Within r2SCAN+rVV10, the AlN(11-20)/cubic HfO2(110) interface, coincidence cell 3 is found to have a work of separation per unit area of 2.08 J m-2, a closest atomic contact across the interface of 1.76 Å and an interface dipole barrier of 1.65 eV.
Within r2SCAN+rVV10, the NaCl(100)/CoAsS(100) interface, coincidence cell 2 is found to have a work of separation per unit area of 0.380 J m-2, a closest atomic contact across the interface of 2.88 Å and an interface dipole barrier of -0.417 eV.
the NaBr(100)/MgO(100) interface was studied in r2SCAN+rVV10, where its work of separation per unit area equals 0.259 J m-2, its closest atomic contact across the interface equals 3.16 Å and its interface dipole barrier equals -0.390 eV.
the Ag(111)/K2Te(111) interface was studied in r2SCAN+rVV10 (remark: this method failed a lab check: work of separation), where its work of separation per unit area equals 0.457 J m-2.
Within r2SCAN+rVV10, the hexagonal C(0001)/NiS(10-11) interface is found to have a work of separation per unit area of 0.0886 J m-2, a closest atomic contact across the interface of 3.12 Å and a work function of the film minus that of the substrate of -1.11 eV.
the rhombohedral BaTiO3(11-20)/Cs2PtC2(10-10) interface was studied in r2SCAN+rVV10, where its work of separation per unit area equals 0.397 J m-2, its closest atomic contact across the interface equals 2.86 Å and its interface dipole barrier equals 1.78 eV.
the ScAl3(100)/NaCl(100) interface was studied in r2SCAN+rVV10 (remark: this method failed a lab check: work of separation), where its work of separation per unit area equals 0.822 J m-2.
Within r2SCAN+rVV10, Fm-3m PbS(100) on Fm-3m LiI(100) is found to have a work of separation per unit area of 0.482 J m-2, a closest atomic contact across the interface of 2.58 Å and an interface dipole barrier of -0.713 eV.